CaO(100) [Fm3̄m] grown on Cu₃TaS₄(100) [P4̄3m]
functional: r2SCAN+rVV10 with HSE06 band edges
conduction-band edge of CaO above that of Cu₃TaS₄: 1.94 eV

Si(111) [Fd3̄m] grown on C(111) [Fd3̄m]
functional: r2SCAN+rVV10 with HSE06 band edges
conduction-band edge of Si above that of C: -3.25 eV
expt.: C on Si: Schottky barrier for electrons = 0.55 eV (lightly doped n-type, diode saturation current)